| formula | symmetry | system | theory | remark | result |
|---|---|---|---|---|---|
| cubic diindium trioxide | - | O monovacancy, charge +1, spin 1/2, about C1 symmetry, nucleus: In with 5 O at 2.10 to 2.18 Å, 4.12 Å from the atom with the most spin | PBEsol on HSE06 geometries | probably depends on the cell's size | quadrupole coupling eQVzz/h of ¹¹⁵In 309 MHz; net spin on the atom (in its Voronoi cell) 0.039 electrons |
| InGaZnO4 | P2/m | vacancy of Ga next to a vacancy of O, Ga and Zn ordered in rows, charge 0, spin 1/2, on the O site with 2 Ga and 2 Zn at a mean 1.99 Å, about C1 symmetry, nucleus: In with 6 O at 2.10 to 2.26 Å, 4.75 Å from the atom with the most spin | HSE06 | - | quadrupole coupling eQVzz/h of ¹¹⁵In 198 MHz; field-gradient asymmetry η 0.58; net spin on the atom (in its Voronoi cell) 0.000 electrons |